Computed values

When SiCl3 adsorbed on the Si-terminated (111) face of NiSi2 after preadsorption of 3.5 CH3 species per nm² (cell cross-section 1.15 nm^2) is calculated with RPBE//rev-vdW-DF2 (remark: the same calculation in rev-vdW-DF2 missed its lab check on clean surfaces), the formation energy referenced to gas-phase HCl, SiH4 and H2 is -2.06 eV and the adsorption energy difference from the bare surface (positive if weaker) is 0.25 eV.
When CH2CH2I adsorbed on Ir(111) with a precoverage of 2.9 PF3 nm⁻² (cell cross-section 1.03 nm^2) is calculated with optB88-vdW//rev-vdW-DF2 (remark: the same calculation in rev-vdW-DF2 missed its lab check on clean surfaces), the formation energy referenced to gas-phase CH4, HI and H2 is 0.53 eV and the adsorption energy difference from the bare surface (positive if weaker) is 0.13 eV.
We ran HISS on interstitial H near the interface of SiO2 on 4H-SiC(11-20) (0.1 Å into the amorphous SiO2 from interface 1, bonded to 1 C at charge +1, bonded to 2 Si at charge -1, Fermi level at the VBM of 4H-SiC, against H2 molecules) (remark: one site in one model; not checked against measurements) and found that its ΔHf (q = +1) is -0.64 eV and its ΔHf (q = 0) is 1.58 eV.
When an H interstitial near the Al2O3/In0.5Ga0.5As(110) interface (0.1 Å into the In0.5Ga0.5As from interface 2, the lower (110) face of In0.5Ga0.5As against Al2O3, bonded to 1 As at charge +1, bonded to 1 Ga at charge -1, Fermi level at the VBM of In0.5Ga0.5As, against H2 molecules) is calculated with r2SCAN meta-GGA (remark: one site in one model; its depth differs with its charge; not checked against measurements), the ΔHf (q = +1) is 0.19 eV.
We ran RPBE//rev-vdW-DF2 on the Al(CH3)3F adsorbate on Pt(111) (remark: the same calculation in rev-vdW-DF2 missed its lab check; a bond is so stretched that an adsorbate may be little more than its pieces) and found that its formation energy (reference phases: Al(s), CH4(g), HF(g), H2(g)) is 0.33 eV.
We ran r2SCAN meta-GGA on H interstitial near the GeO2–Ge(001) interface (2.5 Å into the Ge from interface 2, bonded to 1 O at charge +1, bonded to 1 Ge at charge -1, Fermi level at the VBM of Ge, against H2 molecules) (remark: one site in one model; includes a wider rearrangement of the stack; not converged with the cell's size; its depth differs with its charge; not checked against measurements) and found that its ΔHf (q = +1) is 1.16 eV.
When interstitial H in amorphous In-Hf oxide (In:Hf = 5:1) (mean over sites, Fermi level at the conduction band minimum, against ½H2) is calculated with HSE06 (relaxed in HSE06) (remark: a learned potential made the glass; not checked against measurements), the charged-state formation energy (q = +1) is -0.63 eV and the formation energy E_f of the -1 charge state (-1 state restricted to the hydride) is 1.09 eV.
When AlClI adsorbed on Al-terminated D023-ZrAl3(110) is calculated with RPBE//rev-vdW-DF2 (remark: the same calculation in rev-vdW-DF2 missed its lab check), the formation energy (reference phases: Al(s), HCl(g), HI(g), H2(g)) is -2.88 eV.
When O_i in a-In-Ga-O (In:Ga = 1:2) (where the defect of charge 0 is a peroxide species, first O coordinated to Ga at 1.93 Å and In at 2.58 Å, second to In at 2.09 and 2.22 Å, EF at the bottom of the conduction band, with respect to 1/2 O2) is calculated with HISS (remark: a learned potential made the glass; not checked against measurements, and a related check on crystals missed; a single hole may be bound too weakly; one site in one model), the charged-state formation energy (q = -1) is -0.17 eV.
When interstitial In near the interface of amorphous HfO2 on amorphous In3GaZn2O8 (5.3 Å into the amorphous HfO2 from interface 1, bonded to 6 O at charge +3, bonded to 1 Hf + 4 O at charge +1, Fermi level at the VBM of amorphous In3GaZn2O8, against tetragonal In) is calculated with HSE06 hybrid DFT (remark: one site in one model; includes a wider rearrangement of the stack; the defect moves or rebonds away from this site; not converged with the cell's size; its depth differs with its charge; a hybrid's energy for a metal is a doubtful reference; not checked against measurements), the ΔHf (q = +3) is -3.78 eV.
When CH2C(C)NH2 on Co/Si-terminated CoSi2(110) is calculated with r2SCAN+rVV10//rev-vdW-DF2 (remark: the same calculation in rev-vdW-DF2 missed its lab check), the formation energy referenced to gas-phase CH4, NH3 and H2 is 3.64 eV.
We ran RPBE//rev-vdW-DF2 on the SiC(CH3)(NCH3)2 adsorbate on Ni(111) (remark: the same calculation in rev-vdW-DF2 missed its lab check; some starts fell apart, so it may be short-lived) and found that its E_f (vs. CH4(g), NH3(g), SiH4(g), H2(g)) is 6.73 eV.